Calculated properties

crystal & space group & case & method & result & measured \\
\hline
Ni7Co2MoW2 & C2/m & - & DFT-r2SCAN & lattice constant a 8.819 Å; lattice constant b 4.980 Å; lattice constant c 6.954 Å; density 11.91 g/cm³; mean distance to the nearest neighbour 2.469 Å; β of the conventional cell 115.0 ° & - \\
NiPdGe2 & P21/m & at 3 GPa & DFT-r2SCAN & lattice constant a 5.514 Å; lattice constant b 3.492 Å; lattice constant c 6.006 Å; density 8.914 g/cm³; mean distance to the nearest neighbour 2.381 Å; shortest distance from Pd to its first shell of neighbours 2.486 Å & - \\
Pt2Te & P63/mmc & - & DFT-r2SCAN & lattice constant a 3.909 Å; lattice constant c 8.869 Å; density 14.65 g/cm³; mean distance to the nearest neighbour 2.693 Å & - \\
Ruddlesden-Popper Sr2TiO4 & I4/mmm & - & DFT-PBEsol & lattice constant a 3.876 Å; lattice constant c 12.52 Å; density 5.069 g/cm³; mean distance to the nearest neighbour 2.100 Å; shortest distance from Ti to its first shell of neighbours 1.938 Å; longest distance from Ti to its first shell of neighbours 1.984 Å & a = 3.884, c = 12.6 Å (K2MgF4 type), density = 4.7 g/cm³ \\